Simulation summary

Compound  Space group  Theory  Calculated smallest direct gap from G0W0 with spin-orbit coupling [eV]  Calculated G0W0+SOC direct–fundamental gap difference [eV]
YAlO3  Pnma  G0W0@r2SCAN (with r2SCAN's spin-orbit coupling added)  8.35  0.00
S$_2$SeY$_2$  Immm, orthorhombic  G0W0@r2SCAN (with r2SCAN's spin-orbit coupling added)  3.64  0.44
Ag$_2$BGaSe$_4$  I-4, tetragonal  G0W0@r2SCAN (with r2SCAN's spin-orbit coupling added)  1.96  0.00
O$_{13}$Ti$_8$  R-3, rhombohedral  G0W0@r2SCAN  0.57  0.08
ordered Mg$_{0.5}$Hg$_{0.5}$GeAs$_2$  I-4, tetragonal  G0W0@r2SCAN (with r2SCAN's spin-orbit coupling added)  0.64  0.00
pyrochlore Bi$_2$O$_7$Zr$_2$  -  G0W0@r2SCAN (with r2SCAN's spin-orbit coupling added)  3.71  0.04
Al$_2$Ga$_4$O$_9$  P-1, triclinic  G0W0@r2SCAN (with r2SCAN's spin-orbit coupling added)  5.82  0.05
SbAsS3  Pnma  G0W0@r2SCAN (with r2SCAN's spin-orbit coupling added)  2.07  0.15
ordered Cd$_{0.5}$Zn$_{0.5}$Te$_{0.25}$Se$_{0.75}$  C2, monoclinic  G0W0@r2SCAN (with r2SCAN's spin-orbit coupling added)  1.84  0.00
ZnC5PO3NH6Cl2  P21/c  G0W0@r2SCAN (with r2SCAN's spin-orbit coupling added)  6.38  0.02
pyrochlore La$_2$O$_7$Ti$_2$  -  G0W0@r2SCAN (with r2SCAN's spin-orbit coupling added)  4.67  0.00
CS2O3F2  P3121  G0W0@r2SCAN  5.82  0.09
NaO$_2$Y  C2/c, monoclinic  G0W0@r2SCAN (with r2SCAN's spin-orbit coupling added)  6.82  0.00
orthorhombic Bi$_2$O$_5$Si  Cmc2$_1$, orthorhombic  G0W0@r2SCAN (with r2SCAN's spin-orbit coupling added)  4.22  0.05
AgAlCdTe$_3$  Cm, monoclinic  G0W0@r2SCAN (with r2SCAN's spin-orbit coupling added)  1.46  0.00
Ba2GeTe2Se2  P21/m  G0W0@r2SCAN (with r2SCAN's spin-orbit coupling added)  1.97  0.00
spinel ZnGa2O4  Fd-3m  G0W0@r2SCAN (with r2SCAN's spin-orbit coupling added)  5.23  0.25
monoclinic AlGaO$_3$  -  G0W0@r2SCAN (with r2SCAN's spin-orbit coupling added)  6.34  0.13
C$_4$F$_{12}$O$_5$Sb$_2$  C2/c, monoclinic  G0W0@r2SCAN (with r2SCAN's spin-orbit coupling added)  8.50  0.05
Ca$_6$HfO$_8$  Fm-3m, cubic  G0W0@r2SCAN (with r2SCAN's spin-orbit coupling added)  6.94  0.00
In$_2$Te$_8$Zn$_5$  I-4m2, tetragonal  G0W0@r2SCAN (with r2SCAN's spin-orbit coupling added)  1.51  0.00
Ag$_2$HgSSnTe$_3$  Cm, monoclinic  G0W0@r2SCAN (with r2SCAN's spin-orbit coupling added)  0.31  0.03
ordered Hg$_{0.5}$Cd$_{0.5}$Se$_{0.5}$S$_{0.5}$  Cc, monoclinic  G0W0@r2SCAN (with r2SCAN's spin-orbit coupling added)  0.82  0.00
In$_4$Te$_3$  Pnnm, orthorhombic  G0W0@r2SCAN (with r2SCAN's spin-orbit coupling added)  0.55  0.00